## GaN(10-10), with one NH2 on each top Ga and one H on each top N, surface Ga atom (bonded to 3 N, and to O of the adsorbate; 1.8 Å below the adsorbate-free surface's top heavy atom) beside reacted atomic O (turned into H2NO (with NH2 from the slab, on Ga)), coverage 1.01 per nm²
HSE06 ΔSCF on r2SCAN+rVV10 geometries results
remark: its lab check passed, but had no case like this; its calibration, in a metal, may not carry over; other products may be lower
Ga 2p3/2 core-level binding energy (CLBE, from the surface's pre-adsorption vacuum level, aligned to one measured peak): 1121.30 eV

## α-cristobalite SiO2(101) surface with 4.9 single silanol groups per nm², Ga atom (in a molecule with no bond to the surface; bonded to C) of intact adsorbed GaMe, coverage 0.61 × 10¹⁴ cm⁻²
r2SCAN ΔSCF on r2SCAN+rVV10 geometries results
remark: its lab check passed, but had no case like this; its calibration, in a metal, may not carry over; at best metastable, as a reacted form is lower
Ga 2p3/2 core-level binding energy (CLBE, from the surface's pre-adsorption vacuum level, aligned to one measured peak): 1122.72 eV

## bare β-Ga2O3(010), surface Ga atom (bonded to 4 O; 0.5 Å below the adsorbate-free surface's top heavy atom) beside reacted BCl3 (split into BCl2 (on Ga and O) and Cl (on Ga)), coverage 0.73 per nm²
HSE06 ΔSCF on r2SCAN+rVV10 geometries results
remark: its lab check passed, but had no case like this; the surface is metastable, as it has a lower form; its calibration, in a metal, may not carry over; other products may be lower
Ga 2p3/2 core-level binding energy (CLBE, from the surface's pre-adsorption vacuum level, aligned to one measured peak): 1124.14 eV

## bare, unpassivated (110) GaAs, surface Ga atom (bonded to 2 As, and to F and N of the adsorbate; 0.2 Å below the adsorbate-free surface's top heavy atom) beside reacted NF3 (split into FN (on As and Ga) and 2 × F (on Ga)), coverage 0.74 × 10¹⁴ cm⁻²
r2SCAN ΔSCF on r2SCAN+rVV10 geometries results
remark: its lab check passed, but had no case like this; its calibration, in a metal, may not carry over; other products may be lower
Ga 2p3/2 core-level binding energy (CLBE, from the surface's pre-adsorption vacuum level, aligned to one measured peak): 1121.75 eV